Calculated properties

Task: estimate the AM05 result for Ga3 Mo2 Ta4 Zn1 (#38) (remark: doubtful: it includes the strain energy of another functional's geometry).
Answer: energy of mixing from Ta2MoGa2 and Ta2MoZn2 in the P4/mbm structure -25.52 meV/atom